amorphous organosilicate dielectric (SiCOH) averaging 0.33 methyl groups per silicon atom (simulated as Si₃₀C₁₀O₅₅H₃₀), one H2O molecule, at one cell's lowest site, centred 2.73 Å from the nearest atom of the undisturbed glass, closest contact H to O 2.15 Å, at rest by r²SCAN+rVV10 (remark: the glass is a bond-switching model) → 7th highest harmonic frequency of the guest (host atoms fixed) 130 cm^-1, 8th highest harmonic frequency of the guest (host atoms fixed) 110 cm^-1, 9th highest harmonic frequency of the guest (host atoms fixed) 60 cm^-1
a 3-atom Sn cluster on bare θ-TaN(0001), ending in Ta, lowest form found, unreacted with the surface by RPBE (remark: the same calculation in r2SCAN+rVV10 missed its lab check; a cluster changed between flat and heaped in this method) → binding energy per atom relative to isolated adatoms (positive = bound) 0.16 eV, E_(N−1) + E1 − EN (adsorbed clusters and isolated adatom) 0.20 eV, Eb/n relative to isolated gas-phase atoms (positive = bound) 4.13 eV
the aqueous cleavage of the Si-N bond of Si(NH2)3-NHSiH3 (a cluster model of silicon nitride) by HCl, 3 further explicit waters, etchant at 1 mol/L, its parts already together, an alternative to the lowest path found, direct path with no adduct by ωB97M-V/SMD//B3LYP-D4 (remark: this method missed its lab check; ωB97M-V's Si-N barriers are far below those from measured etch rates) → activation free energy at 25 °C (largest rise from the reactants or any earlier minimum) 137.3 kJ/mol
Ge [Fd-3m], He_i at the (111) ESF, charge 0 by r²SCAN (VASP) (remark: not checked against measurements) → energy of segregation to the preferred site within or next to the fault (negative when segregation is favored) -0.284 eV
antipolar Pbca-Hf₀.₅Zr₀.₅O₂ with 25% of the host cations replaced by cerium, stress-free, one quasi-random Hf12Zr12Ce8O64 cell by r2SCAN (remark: not checked against measurements) → relative energy (polar Pca2_1 phase = 0) 2.2 meV per formula unit
gaseous Si(nBu)Cl3⁺, doublet, cation of: butyltrichlorosilane by ωB97X-D3(BJ) → Si Hirshfeld charge 0.42 e, Hirshfeld charge on the butyl ligand 0.51 e, least positive Hirshfeld charge at a single Cl center 0.02 e, highest q_Hirshfeld among the Cl atoms 0.03 e, Hirshfeld spin density on Si 0.14, Hirshfeld spin population on the butyl ligand 0.69
Mg+Mo co-substituted rocksalt AlN (cation-site fractions: 12.5% Mg, 4.17% Mo), stress-free, one quasi-random Al40Mg6Mo2N48 cell by r²SCAN+rVV10 (remark: not checked against measurements) → lattice constant a 4.087 angstrom
hydroxylated α-quartz SiO₂(0001) (9.7 geminal OH/nm²), F atom (bonded to B; one of 3 alike) of intact adsorbed BF3, coverage 0.70 per nm² by r²SCAN+rVV10 → interatomic distance between bonded F and B atoms 1.37 angstrom, perpendicular height above the outermost heavy atom of the adsorbate-free substrate 1.4 angstrom